Relaxed structures from a DFT study of these cases:
- bis(1-dimethylamino-2-propoxo)nickel adsorbed on methylated amorphous SiO2 (a model of SiOCH), with 2.8 Si-CH3 and 1.4 OH per nm²
- the reaction O-H* + Ni(dmap)2 → O-Ni(dmap)* + Hdmap (Ni(dmap)2 = bis(1-dimethylamino-2-propoxo)nickel) on methylated amorphous SiO2 (a model of SiOCH), with 2.8 Si-CH3 and 1.4 OH per nm²

They can include metastable forms and reference structures, such as a clean host or a free molecule. Learned potentials proposed many of the starting structures, and made any amorphous part.

A slab (C14H44N2NiO58Si29), relaxed in r2SCAN+rVV10 with the first 34 atoms held:
148
Lattice="12.0481 0 0 -0.1842 12.0409 0 0 0 35" pbc="T T F"
H 6.495 8.504 6
H 1.397 2.37 6.221
H 5.891 4.253 6.189
H 11.44 11.547 6.236
O 0.269 11.59 6.618
O 0.771 2.226 6.933
O 8.161 3.645 7.092
H 10.634 4.226 7.212
Si 6.606 3.958 7.436
Si 6.571 8.685 7.449
Si 0.771 0.764 7.654
O 7.192 10.182 7.744
H 2.94 4.14 7.884
Si 9.444 3.98 8.027
O 5.941 2.668 8.148
O 7.549 7.546 8.092
O 5.076 8.57 8.086
O 2.237 0.405 8.21
O 6.488 5.182 8.481
O 9.145 0.083 8.704
O 11.695 0.874 8.784
O 9.067 5.368 8.81
O 3.884 10.753 8.875
O 9.703 2.679 8.951
Si 7.654 6.183 8.968
Si 7.948 10.878 9
Si 3.326 0.06 9.346
Si 10.2 1.178 9.301
Si 4.285 9.267 9.312
O 8.806 9.659 9.647
O 2.968 8.441 9.835
O 6.863 11.426 10.101
O 5.329 9.28 10.562
O 2.308 11.819 10.685
Si 3.009 4.296 9.329
O 3.006 5.892 9.461
O 4.473 1.164 9.663
Si 5.364 2.518 9.668
O 4.377 3.745 9.989
O 1.795 3.597 10.148
O 7.311 6.464 10.518
Si 2.848 7.021 10.575
O 6.536 2.644 10.802
O 10.321 1.086 10.904
Si 9.199 9.492 11.218
O 1.406 6.789 11.284
O 11.724 3.25 11.546
O 10.669 10.05 11.506
O 4.137 7.024 11.575
Si 1.294 3.309 11.664
O 9.022 7.976 11.721
Si 7.087 11.473 11.714
Si 10.465 2.321 11.942
O 9.04 3.154 11.884
Si 4.973 8.391 11.911
O 7.921 0.856 12.044
Si 7.572 2.421 12.033
Si 7.682 7.093 11.952
Si 2.005 0.293 12.131
O 8.164 10.353 12.101
O 1.972 1.927 12.21
O 0.319 11.831 12.347
O 6.411 7.96 12.517
O 1.686 4.569 12.64
Si 1.155 6.114 12.745
O 5.858 11.279 12.747
Si 11.424 10.62 12.816
O 3.98 9.238 12.86
O 8.016 5.97 13.037
O 0.258 9.354 13.306
O 2.744 11.61 13.253
O 10.764 1.809 13.426
O 11.696 6.12 13.351
O 7.038 2.764 13.527
H 9.22 3.878 13.739
O 1.929 7.165 13.731
Si 3.356 10.27 13.94
O 10.425 11.254 13.936
Si 1.129 8.466 14.343
Si 5.954 11.264 14.41
Si 10.314 0.724 14.555
O 9.162 4.267 14.623
Si 8.507 5.762 14.577
H 7.056 9.136 14.733
H 8.27 10.411 14.739
O 8.725 0.99 14.759
O 6.178 0.745 14.941
Si 7.359 1.864 14.89
Si 11.311 6.452 14.937
O 2.271 9.482 14.869
O 4.525 10.703 14.945
O 9.721 6.788 14.977
H 1.385 1.811 15.1
C 7.265 10.155 15.064
H 3.122 1.971 15.389
H 6.229 5.47 15.42
O 0.074 7.826 15.391
C 7.102 6.048 15.725
H 6.829 7.105 15.703
H 11.447 4.129 15.758
O 11.04 0.978 15.929
C 2.154 1.82 15.873
H 0.905 5.029 16.017
C 11.862 5.094 16.046
H 2.188 11.735 15.97
H 7.229 10.175 16.157
H 11.887 0.632 16.454
H 1.948 2.662 16.539
C 7.252 2.76 16.49
H 6.352 3.373 16.554
H 10.83 10.564 16.64
C 2.15 0.521 16.658
H 8.124 3.377 16.686
H 7.35 5.79 16.756
H 11.576 5.299 17.081
H 3.061 9.997 17.063
O 0.905 0.291 17.293
H 7.185 1.995 17.267
H 4.216 0.544 17.375
H 11.234 9.03 17.424
C 10.647 9.94 17.512
H 9.581 9.681 17.555
C 3.188 0.536 17.758
H 10.441 0.443 17.974
H 4.525 10.353 18.005
C 3.441 10.191 18.062
H 3.024 1.424 18.372
Ni 0.884 11.062 18.65
N 2.785 11.389 18.626
H 3.214 9.349 18.711
N 11.039 10.676 18.732
C 10.197 11.88 18.876
H 9.155 11.579 19.044
H 0.059 8.193 19.254
H 10.732 0.416 19.73
H 9.922 9.248 19.848
O 1.143 9.817 19.949
C 10.863 9.807 19.932
H 4.398 11.831 19.918
C 3.321 11.636 19.976
C 0.055 8.949 20.065
H 3.002 0.459 20.409
H 3.124 10.762 20.591
H 10.812 10.463 20.804
C 0.104 8.215 21.394
H 11.314 7.522 21.5
H 1.032 7.647 21.465
H 0.079 8.933 22.216

A slab (C14H44N2NiO58Si29), relaxed in r2SCAN+rVV10 with the first 34 atoms held:
148
Lattice="12.0481 0 0 -0.1842 12.0409 0 0 0 35" pbc="T T F"
H 6.495 8.504 6
H 1.397 2.37 6.221
H 5.891 4.253 6.189
H 11.44 11.547 6.236
O 0.269 11.59 6.618
O 0.771 2.226 6.933
O 8.161 3.645 7.092
H 10.634 4.226 7.212
Si 6.606 3.958 7.436
Si 6.571 8.685 7.449
Si 0.771 0.764 7.654
O 7.192 10.182 7.744
H 2.94 4.14 7.884
Si 9.444 3.98 8.027
O 5.941 2.668 8.148
O 7.549 7.546 8.092
O 5.076 8.57 8.086
O 2.237 0.405 8.21
O 6.488 5.182 8.481
O 9.145 0.083 8.704
O 11.695 0.874 8.784
O 9.067 5.368 8.81
O 3.884 10.753 8.875
O 9.703 2.679 8.951
Si 7.654 6.183 8.968
Si 7.948 10.878 9
Si 3.326 0.06 9.346
Si 10.2 1.178 9.301
Si 4.285 9.267 9.312
O 8.806 9.659 9.647
O 2.968 8.441 9.835
O 6.863 11.426 10.101
O 5.329 9.28 10.562
O 2.308 11.819 10.685
Si 3.015 4.297 9.331
O 3.012 5.891 9.469
O 4.473 1.163 9.662
Si 5.367 2.514 9.669
O 4.383 3.744 9.991
O 1.802 3.596 10.153
O 7.305 6.466 10.513
Si 2.852 7.023 10.579
O 6.539 2.628 10.805
O 10.323 1.082 10.904
Si 9.2 9.485 11.214
O 1.409 6.795 11.288
O 11.729 3.251 11.549
O 10.679 10.027 11.486
O 4.137 7.032 11.582
Si 1.3 3.311 11.669
O 9.022 7.971 11.717
Si 7.086 11.469 11.715
Si 10.467 2.325 11.931
O 9.044 3.151 11.87
Si 7.683 7.086 11.948
Si 4.975 8.398 11.92
Si 7.578 2.415 12.034
Si 2.003 0.29 12.133
O 7.927 0.848 12.07
O 8.172 10.355 12.096
O 1.969 1.925 12.217
O 0.31 11.833 12.334
O 6.414 7.952 12.518
O 1.683 4.574 12.645
Si 1.155 6.121 12.747
O 5.849 11.272 12.734
Si 11.433 10.605 12.79
O 3.987 9.24 12.88
O 8.04 5.948 13.009
O 11.692 6.134 13.345
O 0.276 9.358 13.3
O 2.727 11.601 13.259
O 10.756 1.805 13.421
O 7.07 2.778 13.531
H 9.217 3.871 13.738
O 1.925 7.166 13.743
O 10.397 11.231 13.891
Si 3.353 10.274 13.961
Si 1.135 8.475 14.354
Si 5.956 11.258 14.403
Si 10.299 0.684 14.499
O 9.204 4.275 14.616
Si 8.506 5.758 14.562
H 7.035 9.127 14.722
H 8.257 10.392 14.73
O 8.762 1.033 14.84
O 6.205 0.746 14.907
Si 7.357 1.881 14.903
Si 11.305 6.473 14.928
O 2.275 9.482 14.893
O 9.714 6.795 14.972
O 4.522 10.726 14.954
C 7.25 10.145 15.054
H 6.249 5.377 15.401
O 0.061 7.845 15.391
H 6.727 7.073 15.459
H 11.461 4.157 15.711
C 7.069 6.052 15.652
O 11.213 0.756 15.835
H 0.918 5.052 16.002
C 11.875 5.112 16.03
H 7.197 10.179 16.149
H 11.072 1.502 16.422
C 7.215 2.79 16.486
H 6.228 3.239 16.601
H 7.971 3.555 16.624
H 9.472 9.362 16.59
H 7.289 5.998 16.721
H 4.995 7.785 16.88
H 11.579 5.297 17.065
H 7.326 2.042 17.275
H 4.673 9.923 17.443
H 5.479 0.293 17.487
H 9.757 7.357 17.464
C 9.685 9.841 17.543
H 10.767 9.984 17.636
H 9.173 10.801 17.594
H 9.224 5.025 17.9
C 4.818 7.478 17.909
H 5.321 6.532 18.098
H 3.738 7.377 18.074
C 9.775 7.62 18.524
C 4.764 9.829 18.528
O 6.995 10.544 18.51
C 5.506 0.234 18.578
N 9.191 8.984 18.636
Ni 7.279 8.735 18.654
O 7.557 6.928 18.834
N 5.37 8.498 18.814
H 6.224 0.966 18.95
H 10.816 7.623 18.877
H 4.519 0.498 18.968
C 9.229 5.21 18.978
H 3.763 9.888 18.975
C 5.737 10.883 19.02
C 8.858 6.658 19.261
H 8.496 4.546 19.438
H 10.218 4.961 19.371
C 9.543 9.608 19.927
H 10.629 9.751 19.989
H 9.033 10.568 19.987
H 5.745 10.87 20.129
C 5.111 8.089 20.209
H 8.963 6.825 20.352
H 5.635 7.153 20.39
H 4.032 7.96 20.366
H 9.214 8.972 20.747
H 5.484 8.852 20.889

A slab (C14H44N2NiO58Si29), relaxed in r2SCAN+rVV10 with the first 34 atoms held:
148
Lattice="12.0481 0 0 -0.1842 12.0409 0 0 0 35" pbc="T T F"
H 6.495 8.504 6
H 1.397 2.37 6.221
H 5.891 4.253 6.189
H 11.44 11.547 6.236
O 0.269 11.59 6.618
O 0.771 2.226 6.933
O 8.161 3.645 7.092
H 10.634 4.226 7.212
Si 6.606 3.958 7.436
Si 6.571 8.685 7.449
Si 0.771 0.764 7.654
O 7.192 10.182 7.744
H 2.94 4.14 7.884
Si 9.444 3.98 8.027
O 5.941 2.668 8.148
O 7.549 7.546 8.092
O 5.076 8.57 8.086
O 2.237 0.405 8.21
O 6.488 5.182 8.481
O 9.145 0.083 8.704
O 11.695 0.874 8.784
O 9.067 5.368 8.81
O 3.884 10.753 8.875
O 9.703 2.679 8.951
Si 7.654 6.183 8.968
Si 7.948 10.878 9
Si 3.326 0.06 9.346
Si 10.2 1.178 9.301
Si 4.285 9.267 9.312
O 8.806 9.659 9.647
O 2.968 8.441 9.835
O 6.863 11.426 10.101
O 5.329 9.28 10.562
O 2.308 11.819 10.685
Si 3.01 4.288 9.33
O 2.985 5.88 9.488
O 4.473 1.164 9.664
Si 5.369 2.514 9.673
O 4.383 3.745 9.991
O 1.798 3.557 10.125
O 7.305 6.45 10.523
Si 2.837 7.028 10.584
O 6.533 2.622 10.824
O 10.325 1.075 10.902
Si 9.202 9.462 11.21
O 1.396 6.821 11.299
O 11.716 3.246 11.533
O 10.692 9.985 11.466
Si 1.285 3.303 11.642
O 4.129 7.044 11.576
O 9.007 7.951 11.719
Si 7.102 11.46 11.714
Si 10.467 2.313 11.935
O 9.046 3.146 11.882
Si 4.961 8.409 11.917
O 7.955 0.836 12.048
Si 7.586 2.397 12.042
Si 7.656 7.085 11.962
Si 2.001 0.289 12.131
O 8.185 10.343 12.094
O 1.953 1.924 12.217
O 0.316 11.807 12.317
O 6.399 7.978 12.514
O 1.669 4.577 12.59
Si 1.165 6.124 12.754
Si 11.454 10.564 12.764
O 5.88 11.279 12.758
H 4.244 4.208 12.942
O 3.976 9.266 12.866
O 7.948 5.982 13.082
O 0.311 9.328 13.266
O 2.734 11.63 13.269
O 10.781 1.78 13.418
O 11.719 6.113 13.383
O 7.101 2.714 13.555
H 9.2 3.954 13.73
H 4.423 5.793 13.707
O 1.955 7.159 13.746
C 4.537 4.721 13.862
O 10.416 11.188 13.859
H 5.587 4.503 14.046
Si 3.359 10.292 13.961
Si 1.163 8.47 14.349
Si 5.983 11.233 14.423
Si 10.34 0.635 14.479
H 3.421 2.146 14.571
O 9.163 4.318 14.625
Si 8.5 5.819 14.612
H 7.032 9.074 14.684
H 8.275 10.318 14.729
O 8.806 0.972 14.832
H 2.637 4.512 14.826
Si 7.426 1.842 14.93
Si 11.303 6.504 14.947
O 9.726 6.866 14.906
O 2.279 9.502 14.888
O 6.278 0.699 14.984
C 3.697 4.291 15.048
C 7.263 10.077 15.046
O 4.532 10.734 14.953
C 3.818 2.812 15.347
O 0.091 7.858 15.393
H 4.866 2.575 15.495
H 1.267 2.848 15.682
O 11.248 0.679 15.817
H 11.351 4.207 15.786
H 6.292 5.618 15.797
H 1.72 1.151 15.938
C 7.244 6.141 15.906
H 7.038 7.214 15.917
C 11.748 5.163 16.126
H 7.227 10.066 16.138
O 4.106 4.962 16.209
H 0.785 5.08 16.242
H 11.123 1.41 16.424
C 1.73 2.153 16.38
C 7.364 2.782 16.506
H 6.539 3.497 16.546
N 3.117 2.571 16.642
H 8.293 3.316 16.69
H 3.806 0.577 16.853
H 7.663 5.89 16.885
H 2.735 6.989 16.915
H 11.331 5.371 17.115
H 7.214 2.053 17.307
H 1.189 2.156 17.326
C 3.782 1.512 17.425
H 4.801 1.823 17.649
Ni 3.189 4.235 17.617
H 4.982 6.627 17.596
H 1.395 6.561 18.003
C 2.431 6.89 17.956
H 3.233 1.381 18.356
H 2.525 7.856 18.468
N 3.304 5.886 18.596
C 4.681 6.409 18.617
O 2.242 3.513 19.007
H 5.345 5.652 19.032
H 4.729 7.317 19.231
H 0.843 4.978 19.442
C 1.756 4.504 19.858
C 2.837 5.566 19.973
H 3.684 5.129 20.508
H 2.523 6.483 20.488
H 0.651 3.136 21.09
C 1.399 3.919 21.215
H 2.285 3.471 21.671
H 0.995 4.679 21.89

A slab (C14H44N2NiO58Si29), relaxed in r2SCAN+rVV10 with the first 34 atoms held:
148
Lattice="12.0481 0 0 -0.1842 12.0409 0 0 0 35" pbc="T T F"
H 6.495 8.504 6
H 1.397 2.37 6.221
H 5.891 4.253 6.189
H 11.44 11.547 6.236
O 0.269 11.59 6.618
O 0.771 2.226 6.933
O 8.161 3.645 7.092
H 10.634 4.226 7.212
Si 6.606 3.958 7.436
Si 6.571 8.685 7.449
Si 0.771 0.764 7.654
O 7.192 10.182 7.744
H 2.94 4.14 7.884
Si 9.444 3.98 8.027
O 5.941 2.668 8.148
O 7.549 7.546 8.092
O 5.076 8.57 8.086
O 2.237 0.405 8.21
O 6.488 5.182 8.481
O 9.145 0.083 8.704
O 11.695 0.874 8.784
O 9.067 5.368 8.81
O 3.884 10.753 8.875
O 9.703 2.679 8.951
Si 7.654 6.183 8.968
Si 7.948 10.878 9
Si 3.326 0.06 9.346
Si 10.2 1.178 9.301
Si 4.285 9.267 9.312
O 8.806 9.659 9.647
O 2.968 8.441 9.835
O 6.863 11.426 10.101
O 5.329 9.28 10.562
O 2.308 11.819 10.685
Si 3.017 4.295 9.33
O 3.017 5.891 9.461
O 4.473 1.164 9.663
Si 5.368 2.514 9.67
O 4.385 3.745 9.991
O 1.806 3.594 10.153
O 7.307 6.463 10.516
Si 2.852 7.02 10.573
O 6.539 2.633 10.805
O 10.324 1.086 10.903
Si 9.196 9.489 11.217
O 1.406 6.782 11.275
O 11.732 3.249 11.541
O 10.667 10.044 11.503
O 4.135 7.03 11.579
Si 1.301 3.306 11.668
O 9.022 7.971 11.718
Si 7.087 11.474 11.716
Si 10.468 2.325 11.936
O 9.044 3.158 11.869
Si 7.68 7.091 11.949
Si 4.974 8.395 11.916
O 7.934 0.852 12.049
Si 7.581 2.416 12.031
Si 1.999 0.288 12.13
O 8.157 10.346 12.1
O 1.977 1.924 12.223
O 0.308 11.84 12.331
O 6.412 7.958 12.516
O 1.689 4.568 12.645
Si 1.156 6.114 12.737
O 5.856 11.292 12.749
Si 11.423 10.624 12.808
O 3.994 9.239 12.88
O 8.01 5.963 13.031
O 2.727 11.591 13.248
O 11.693 6.118 13.336
O 0.272 9.366 13.296
O 10.756 1.823 13.424
O 7.062 2.763 13.53
H 9.226 3.88 13.738
O 1.926 7.167 13.724
O 10.415 11.256 13.919
Si 3.353 10.268 13.959
Si 1.133 8.474 14.334
Si 5.951 11.27 14.414
Si 10.334 0.724 14.548
O 9.179 4.277 14.618
Si 8.507 5.765 14.569
H 7.042 9.134 14.687
H 8.259 10.405 14.748
O 8.753 0.999 14.796
O 6.202 0.751 14.946
Si 7.381 1.87 14.899
Si 11.305 6.456 14.917
O 2.276 9.471 14.886
O 9.719 6.796 14.961
O 4.514 10.738 14.954
C 7.25 10.141 15.053
H 3.051 0.79 15.406
H 6.229 5.481 15.424
O 0.068 7.827 15.37
H 1.351 1.307 15.601
H 2.662 2.509 15.619
H 11.476 4.127 15.726
C 7.106 6.057 15.722
H 6.84 7.116 15.695
O 11.163 0.983 15.875
C 2.38 1.486 15.901
H 0.906 5.062 16.028
C 11.861 5.099 16.031
H 7.2 10.128 16.145
H 10.455 9.734 16.315
H 11.722 0.29 16.418
C 7.273 2.789 16.483
H 6.374 3.403 16.538
H 8.146 3.407 16.667
H 7.359 5.804 16.752
H 4.563 1.128 16.979
H 11.543 5.289 17.059
H 9.6 11.08 17.095
O 0.274 11.435 17.215
H 7.206 2.037 17.273
C 10.223 10.202 17.274
N 2.515 1.321 17.361
H 0.502 8.851 17.402
H 2.778 8.844 17.476
C 3.934 1.593 17.741
H 0.578 2.036 17.743
H 4.113 2.677 17.742
H 1.842 3.292 17.744
H 9.643 9.495 17.873
C 1.6 2.264 18.039
C 11.499 10.594 18
Ni 1.939 11.596 18.049
C 0.303 9.387 18.328
H 6.221 0.33 18.619
C 2.687 8.934 18.557
N 1.598 9.878 18.868
H 11.22 11.109 18.938
O 3.52 11.651 18.943
H 2.468 7.952 18.995
H 11.882 8.699 19.042
H 3.614 9.333 18.962
C 4.2 0.908 19.064
H 1.703 2.164 19.118
C 5.681 0.865 19.404
H 6.102 1.868 19.51
H 3.681 1.464 19.872
H 5.825 0.328 20.342
C 1.51 10.061 20.33
H 0.675 10.72 20.564
H 2.437 10.513 20.674
H 1.35 9.091 20.817

A slab (C14H44N2NiO58Si29), relaxed in r2SCAN+rVV10 with the first 34 atoms held:
148
Lattice="12.0481 0 0 -0.1842 12.0409 0 0 0 35" pbc="T T F"
H 6.495 8.504 6
H 1.397 2.37 6.221
H 5.891 4.253 6.189
H 11.44 11.547 6.236
O 0.269 11.59 6.618
O 0.771 2.226 6.933
O 8.161 3.645 7.092
H 10.634 4.226 7.212
Si 6.606 3.958 7.436
Si 6.571 8.685 7.449
Si 0.771 0.764 7.654
O 7.192 10.182 7.744
H 2.94 4.14 7.884
Si 9.444 3.98 8.027
O 5.941 2.668 8.148
O 7.549 7.546 8.092
O 5.076 8.57 8.086
O 2.237 0.405 8.21
O 6.488 5.182 8.481
O 9.145 0.083 8.704
O 11.695 0.874 8.784
O 9.067 5.368 8.81
O 3.884 10.753 8.875
O 9.703 2.679 8.951
Si 7.654 6.183 8.968
Si 7.948 10.878 9
Si 3.326 0.06 9.346
Si 10.2 1.178 9.301
Si 4.285 9.267 9.312
O 8.806 9.659 9.647
O 2.968 8.441 9.835
O 6.863 11.426 10.101
O 5.329 9.28 10.562
O 2.308 11.819 10.685
Si 3.014 4.298 9.33
O 3.005 5.893 9.469
O 4.471 1.165 9.662
Si 5.366 2.515 9.67
O 4.383 3.747 9.989
O 1.801 3.596 10.149
O 7.308 6.462 10.517
Si 2.848 7.024 10.58
O 6.533 2.623 10.812
O 10.324 1.089 10.903
Si 9.198 9.48 11.214
O 1.407 6.797 11.293
O 11.723 3.267 11.538
O 10.677 10.028 11.486
O 4.136 7.029 11.581
Si 1.294 3.319 11.664
O 9.016 7.968 11.721
Si 7.091 11.467 11.715
Si 10.46 2.341 11.922
O 9.034 3.158 11.865
Si 4.967 8.399 11.915
Si 7.574 2.413 12.042
Si 7.673 7.088 11.955
Si 2 0.297 12.127
O 7.931 0.847 12.07
O 8.178 10.355 12.098
O 1.959 1.93 12.214
O 0.311 11.834 12.334
O 6.405 7.963 12.517
O 1.686 4.577 12.642
O 5.858 11.257 12.736
Si 1.158 6.124 12.756
Si 11.428 10.609 12.788
O 3.963 9.245 12.858
O 8.001 5.964 13.042
O 0.268 9.362 13.303
O 2.724 11.619 13.263
O 10.757 1.824 13.411
O 11.7 6.129 13.361
O 7.069 2.764 13.541
O 1.932 7.176 13.744
H 9.197 3.896 13.782
Si 3.348 10.279 13.944
O 10.411 11.254 13.896
Si 1.131 8.477 14.355
Si 5.97 11.242 14.404
Si 10.309 0.717 14.501
Si 8.482 5.787 14.594
H 7.076 9.108 14.637
O 9.13 4.285 14.664
H 8.275 10.384 14.795
O 6.224 0.725 14.907
O 8.775 1.038 14.858
Si 7.362 1.877 14.922
Si 11.298 6.476 14.941
O 9.711 6.814 14.949
O 2.262 9.504 14.885
O 4.527 10.712 14.933
C 7.255 10.104 15.047
H 6.166 5.663 15.369
O 0.063 7.849 15.394
H 11.427 4.155 15.743
C 7.088 6.116 15.739
H 6.94 7.195 15.822
H 0.009 0.592 15.9
O 11.153 0.909 15.872
H 0.868 5.061 16.087
C 11.824 5.117 16.063
H 7.151 10.046 16.141
C 7.17 2.778 16.503
H 6.323 3.464 16.465
H 4.913 8.708 16.616
H 7.282 5.756 16.749
H 8.062 3.33 16.787
H 11.48 5.309 17.082
H 8.77 11.54 17.053
H 4.075 10.703 17.199
H 4.417 1.081 17.295
H 6.946 2.021 17.261
H 9.385 7.005 17.53
H 3.632 7.995 17.624
C 4.679 8.322 17.606
H 9.473 9.437 17.554
H 5.343 7.494 17.842
C 8.868 11.813 18.101
H 10.088 0.067 18.298
H 8.374 0.592 18.32
C 4.049 10.575 18.281
C 4.264 1.036 18.377
H 3.193 1.095 18.59
C 9.362 6.993 18.622
N 4.89 9.388 18.599
C 9.377 9.499 18.642
H 3.012 10.392 18.595
O 7.353 8.311 18.678
Ni 6.702 10.029 18.679
O 6.057 11.744 18.651
H 4.751 1.901 18.83
H 8.813 6.108 18.949
N 8.497 10.662 18.937
C 4.688 11.794 18.925
H 10.387 6.922 18.999
C 8.669 8.248 19.131
H 10.372 9.658 19.08
C 4.578 8.862 19.942
H 3.542 8.501 19.971
H 4.5 11.767 20.018
H 5.265 8.046 20.158
H 8.71 8.227 20.24
C 8.596 11.058 20.356
H 7.892 11.869 20.53
H 9.617 11.392 20.582
H 4.706 9.649 20.683
H 8.343 10.215 20.995

A slab (C4H20O56Si29), relaxed in r2SCAN+rVV10 with the first 34 atoms held:
109
Lattice="12.0481 0 0 -0.1842 12.0409 0 0 0 35" pbc="T T F"
H 6.495 8.504 6
H 1.397 2.37 6.221
H 5.891 4.253 6.189
H 11.44 11.547 6.236
O 0.269 11.59 6.618
O 0.771 2.226 6.933
O 8.161 3.645 7.092
H 10.634 4.226 7.212
Si 6.606 3.958 7.436
Si 6.571 8.685 7.449
Si 0.771 0.764 7.654
O 7.192 10.182 7.744
H 2.94 4.14 7.884
Si 9.444 3.98 8.027
O 5.941 2.668 8.148
O 7.549 7.546 8.092
O 5.076 8.57 8.086
O 2.237 0.405 8.21
O 6.488 5.182 8.481
O 9.145 0.083 8.704
O 11.695 0.874 8.784
O 9.067 5.368 8.81
O 3.884 10.753 8.875
O 9.703 2.679 8.951
Si 7.654 6.183 8.968
Si 7.948 10.878 9
Si 3.326 0.06 9.346
Si 10.2 1.178 9.301
Si 4.285 9.267 9.312
O 8.806 9.659 9.647
O 2.968 8.441 9.835
O 6.863 11.426 10.101
O 5.329 9.28 10.562
O 2.308 11.819 10.685
Si 3.015 4.298 9.331
O 3.013 5.893 9.469
O 4.473 1.163 9.661
Si 5.366 2.514 9.669
O 4.383 3.745 9.99
O 1.802 3.599 10.15
O 7.307 6.462 10.517
Si 2.849 7.023 10.58
O 6.535 2.622 10.809
O 10.324 1.088 10.904
Si 9.203 9.481 11.212
O 1.406 6.792 11.287
O 11.726 3.262 11.542
O 10.681 10.029 11.479
O 4.136 7.032 11.582
Si 1.299 3.316 11.666
O 9.02 7.968 11.719
Si 7.093 11.466 11.714
Si 10.465 2.336 11.925
O 9.037 3.157 11.865
Si 4.968 8.401 11.919
Si 7.578 2.411 12.035
Si 7.675 7.091 11.951
Si 2.006 0.293 12.134
O 7.935 0.844 12.07
O 8.176 10.35 12.096
O 1.965 1.929 12.213
O 0.315 11.832 12.335
O 6.409 7.963 12.516
O 1.684 4.576 12.643
O 5.861 11.264 12.739
Si 1.156 6.124 12.751
Si 11.433 10.606 12.786
O 3.977 9.248 12.869
O 8.007 5.964 13.036
O 0.266 9.353 13.294
O 2.74 11.616 13.258
O 10.752 1.823 13.416
O 11.695 6.126 13.355
O 7.072 2.762 13.536
O 1.927 7.173 13.74
H 9.202 3.883 13.76
O 10.393 11.241 13.876
Si 3.354 10.281 13.958
Si 1.134 8.481 14.351
Si 5.965 11.242 14.405
Si 10.32 0.693 14.494
O 9.152 4.275 14.642
Si 8.496 5.776 14.579
H 7.084 9.118 14.67
H 8.283 10.402 14.741
O 6.233 0.724 14.921
O 8.787 1.045 14.864
Si 7.371 1.873 14.909
Si 11.303 6.483 14.934
O 2.265 9.499 14.881
O 4.533 10.712 14.948
O 9.712 6.802 14.962
C 7.276 10.126 15.041
H 6.211 5.513 15.417
O 0.064 7.848 15.388
C 7.094 6.074 15.725
H 6.84 7.136 15.707
O 11.266 0.758 15.806
H 11.378 4.177 15.755
H 0.876 5.013 16.015
C 11.837 5.12 16.052
H 7.223 10.107 16.133
H 11.193 1.529 16.371
C 7.186 2.785 16.489
H 6.279 3.389 16.492
H 8.036 3.421 16.721
H 7.335 5.811 16.756
H 11.56 5.34 17.086
H 7.08 2.034 17.276

A slab (C9H31NNiO57Si29, net moment 2 μB), relaxed in r2SCAN+rVV10 with the first 34 atoms held:
128
Lattice="12.0481 0 0 -0.1842 12.0409 0 0 0 35" pbc="T T F"
H 6.495 8.504 6
H 1.397 2.37 6.221
H 5.891 4.253 6.189
H 11.44 11.547 6.236
O 0.269 11.59 6.618
O 0.771 2.226 6.933
O 8.161 3.645 7.092
H 10.634 4.226 7.212
Si 6.606 3.958 7.436
Si 6.571 8.685 7.449
Si 0.771 0.764 7.654
O 7.192 10.182 7.744
H 2.94 4.14 7.884
Si 9.444 3.98 8.027
O 5.941 2.668 8.148
O 7.549 7.546 8.092
O 5.076 8.57 8.086
O 2.237 0.405 8.21
O 6.488 5.182 8.481
O 9.145 0.083 8.704
O 11.695 0.874 8.784
O 9.067 5.368 8.81
O 3.884 10.753 8.875
O 9.703 2.679 8.951
Si 7.654 6.183 8.968
Si 7.948 10.878 9
Si 3.326 0.06 9.346
Si 10.2 1.178 9.301
Si 4.285 9.267 9.312
O 8.806 9.659 9.647
O 2.968 8.441 9.835
O 6.863 11.426 10.101
O 5.329 9.28 10.562
O 2.308 11.819 10.685
Si 3.016 4.3 9.332
O 3.012 5.895 9.471
O 4.472 1.164 9.663
Si 5.369 2.515 9.672
O 4.384 3.746 9.99
O 1.802 3.607 10.158
O 7.3 6.467 10.514
Si 2.847 7.025 10.584
O 6.533 2.626 10.818
O 10.323 1.084 10.903
Si 9.203 9.479 11.212
O 1.408 6.791 11.298
O 11.723 3.255 11.539
O 10.683 10.021 11.472
O 4.133 7.034 11.588
Si 1.291 3.319 11.669
O 9.018 7.964 11.718
Si 7.097 11.468 11.714
Si 10.465 2.324 11.937
O 9.041 3.155 11.87
Si 7.672 7.091 11.949
Si 4.969 8.402 11.917
Si 7.582 2.411 12.043
Si 1.997 0.298 12.126
O 7.936 0.846 12.062
O 8.173 10.345 12.095
O 1.969 1.934 12.216
O 0.308 11.841 12.323
O 6.407 7.966 12.519
O 1.672 4.574 12.659
O 5.866 11.272 12.744
Si 1.149 6.126 12.763
Si 11.424 10.614 12.78
O 3.976 9.257 12.86
O 7.991 5.956 13.027
O 0.287 9.372 13.276
O 2.73 11.63 13.265
O 10.76 1.818 13.422
O 11.686 6.134 13.363
O 7.082 2.751 13.549
H 9.234 3.885 13.766
O 1.919 7.174 13.756
Si 3.351 10.284 13.948
O 10.387 11.24 13.863
Si 1.128 8.495 14.349
Si 5.973 11.249 14.407
Si 10.363 0.698 14.541
O 9.171 4.292 14.64
Si 8.488 5.776 14.568
H 7.065 9.112 14.698
H 8.278 10.386 14.727
O 8.795 1.008 14.848
O 6.234 0.726 14.943
H 2.663 1.591 14.907
Si 7.404 1.854 14.917
Si 11.276 6.514 14.933
O 9.684 6.832 14.942
O 2.269 9.506 14.878
O 4.528 10.727 14.94
C 7.273 10.124 15.047
H 1.338 2.707 15.296
H 6.222 5.442 15.422
O 0.037 7.883 15.375
C 2.27 2.274 15.658
C 7.08 6.048 15.716
H 6.78 7.097 15.676
O 11.271 0.851 15.822
H 3.004 3.074 15.824
H 11.396 4.21 15.796
H 0.843 5.127 16.11
C 11.799 5.18 16.088
H 7.238 10.127 16.14
H 3.631 0.308 16.442
C 7.244 2.765 16.503
H 6.324 3.349 16.542
Ni 0.577 0.095 16.735
H 8.089 3.416 16.705
H 7.336 5.816 16.75
N 2.011 1.537 16.9
H 11.463 5.408 17.102
C 3.192 0.758 17.335
H 7.19 2.009 17.291
H 3.846 10.174 17.436
H 0.622 2.932 17.616
H 3.944 1.418 17.79
O 1.377 11.104 17.785
C 1.541 2.452 17.948
H 2.297 3.221 18.155
C 2.564 11.679 18.277
C 3.647 10.622 18.41
H 4.574 11.057 18.794
H 1.341 1.894 18.862
H 3.32 9.841 19.096
H 2.545 0.057 19.277
